First-principles data

[PBEsol] TaW4Mo4 [I4/mmm]: bulk modulus = 293 GPa